Calculated properties

At the rVV10 level, a freestanding sheet of ZrPt2Se5Te (space group Cm) (3L) shows a directionally averaged hole effective mass (harmonic mean) of 1.444 mₑ.